| formula | symmetry | functional | result | expt. |
|---|---|---|---|---|
| Hf2PtN2Br4 | C2/m | r2SCAN, of the electrons alone | optical birefringence 0.518; refractive index 2.205 | - |
| CaBa2Br6 | P-62m | r2SCAN, of the electrons alone | optical birefringence 0.037; refractive index 1.910 | - |
| ZnBr3Cl | C2/c | r2SCAN, of the electrons alone, at long wavelengths | optical birefringence 1.019; refractive index 2.083 | - |
| potassium aluminate | Ima2 | r2SCAN, of the electrons alone, at long wavelengths | optical birefringence 0.006; refractive index 1.610 | KAlO2 (cubic, Fd-3m): refractive index 1.603 (single crystal, at 589 nm) |
| BiCs3F6 | Fm-3m | HSE06, of the electrons alone, at long wavelengths | optical birefringence 0.000; refractive index 1.480 | - |
| Nb5Na3Rb2O15 | R3c | r2SCAN, of the electrons alone, at long wavelengths | optical birefringence 0.094; refractive index 2.215 | - |
| KCuTe | P63/mmc | r2SCAN, of the electrons alone, at long wavelengths | optical birefringence 0.824 | - |
| tellurium dioxide | P21/c | r2SCAN, of the electrons alone, at long wavelengths | optical birefringence 0.341; refractive index 2.189 | TeO2 (P41212): refractive index 2.35; TeO2 (tellurite, Pbca): size of the birefringence 0.35 (single crystal, at 671 nm) |
| perite (BiPbO2Cl) | - | HSE06, of the electrons alone, at long wavelengths | optical birefringence 0.117; refractive index 2.217 | - |
| NiK2Se2 | Immm | r2SCAN, of the electrons alone, at long wavelengths | optical birefringence 0.980; refractive index 2.393 | - |
| MgLiAs | F-43m | HSE06, of the electrons alone, at long wavelengths | optical birefringence 0.000; refractive index 2.640 | - |
| Be2KBr3Cl2 | C2 | r2SCAN, of the electrons alone | optical birefringence 0.014; refractive index 1.694 | - |
| AlLiNa2F6 | Ibca | r2SCAN, of the electrons alone, at long wavelengths | optical birefringence 0.001; refractive index 1.349 | - |
| Hf2GeN2I4 | Pm | r2SCAN, of the electrons alone | optical birefringence 0.486; refractive index 2.431 | - |
| stannous sulfate | Pnma | HSE06, of the electrons alone, at long wavelengths | optical birefringence 0.078; refractive index 1.695 | - |
| Be2GeF6 | C2 | r2SCAN, of the electrons alone | optical birefringence 0.048; refractive index 1.486 | - |
| BeKBO3 | P63/m | r2SCAN, of the electrons alone, at long wavelengths | optical birefringence 0.097; refractive index 1.562 | - |
| ThLi2As2 | P-3m1 | HSE06+D3, of the electrons alone, at long wavelengths | optical birefringence 0.482; refractive index 3.187 | - |
| SrCa2Sb2 | P-3m1 | r2SCAN, of the electrons alone, at long wavelengths | optical birefringence 0.094; refractive index 2.654 | - |
| Mg2BaSb2 | P-3m1 | r2SCAN, of the electrons alone, at long wavelengths | optical birefringence 0.020; refractive index 2.963 | - |
| lithium disilicate | Ccc2 | r2SCAN, of the electrons alone, at long wavelengths | optical birefringence 0.013; refractive index 1.556 | refractive index 1.55 (orthorhombic, at 589 nm, middle principal value) |
| ordered CsI1.5Br0.5 | C2/m | r2SCAN, of the electrons alone, at long wavelengths | optical birefringence 0.523; refractive index 1.921 | - |
| LiAuS | Cmcm | r2SCAN, of the electrons alone, at long wavelengths | optical birefringence 0.762; refractive index 2.458 | - |
| gold(III) phosphate | Ibam | r2SCAN, of the electrons alone | optical birefringence 0.630; refractive index 2.095 | - |